Simulation summary

PbCdSn$_2$Te$_4$ in C2/m, #12, (010) surface plane, 4.4 Å thick film by r2SCAN+rVV10 -> ionization potential 4.89 eV
LiBC in P63/mmc, (11-20) surface, 8.2 Å film by revTPSS -> ionization potential 4.48 eV
ordered In$_{0.75}$Ga$_{0.25}$P$_{0.5}$Sb$_{0.5}$ in R3m, #160, (11-20) surface plane, 4.3 Å thick film by r2SCAN+D3(BJ)-ATM -> ionization potential 5.29 eV
GeSSe in Pmm2, sheet, 2 layers by MS1 (remark: doubtful) -> ionization potential 4.38 eV